Computed values

## SnReSe4 (P2/m)
optB88-vdW results
heat of formation: -0.2 eV atom⁻¹

## tetragonal InSn3 (I-42d, no. 122)
r²SCAN results
heat of formation: 0.1 eV atom⁻¹